PBE gives TaNbO5 in Pmc21 a volume of 17.7 Å³ per atom.

PBE gives YMnAs2 in P4/nmm a volume of 18.6 Å³ per atom.

HSE06 gives the (100) facet of anti-K2NiF4-type Ca4As2O (film 9.0 angstroms in thickness) an electron affinity (EA) of 2.10 eV.

LDA gives the (110) surface of L10 CoNi in P4/mmm (5.1 Å film) a computed band gap of 0.00 eV.

LDA gives a S(B) center (site 2 of 4) in rhombohedral ordered W0.5Mo0.5B2 in R3m (substituted fraction x = 1/16) an average DOS within approximately ±0.4 eV of the Fermi level of 0.257 states/eV per atom.

PBE gives tetragonal WGeSi in I4mm an enthalpy of formation of -0.11 eV/atom.

LDA predicts that the (11-20) surface of hexagonal diamond Si in P63/mmc (3.8 Å film, hydrogen-capped) has an ionisation energy of 5.78 eV.

PBEsol gives rhombohedral Fe4Mn3 in R-3m an enthalpy of formation of 0.07 eV/atom.

PBEsol gives the (10-10) facet of rhombohedral RuRe in R-3m (film 6.3 angstroms in thickness) a vacuum work function of 4.69 eV.

PW91 predicts that the (10-10) facet of trigonal Al6SbP2As3 in P31m (film 18.1 angstroms in thickness) has an ionisation energy of 5.33 eV.

PBE gives trigonal Co9NbTa2 in P-3m1 a volume of 12.0 Å³ per atom.

PBEsol gives Fe substituting for Mg in Mg3CuO4 in Pm-3m (1 in 12) an average DOS within approximately ±0.4 eV of the Fermi level of 0.284 states/eV per atom, a near-EF spin polarization of -39.88 % and a maximum spin magnetic moment on a single atom of 3.820 Bohr magnetons.

r2SCANh predicts that tetragonal Bi2O2Se in I4/mmm has a computed largest Eg near the Fermi energy of 1.372 eV and a computed gap between the highest occupied and lowest unoccupied levels of 1.372 eV.

AM05 predicts that a sheet of YCI has an average DOS within approximately ±0.4 eV of the Fermi level of 0.233 states/eV per atom.

r²SCAN predicts that Cu substituting for Zn (site 3 of 3) in MgHg2Zn3S6 in Cm (1 in 6) (remark: doubtful: the moment doesn't fit the electron count, so bands are partly filled on this k-mesh) has a computed largest Eg near the Fermi energy of 1.145 eV and a computed gap between the highest occupied and lowest unoccupied levels of 0.000 eV.

PBE+D3(BJ) predicts that a 2D sheet of monoclinic MoSnS4 in Cm (2-layer slab) has an energy of cleavage of 0.48 J m⁻².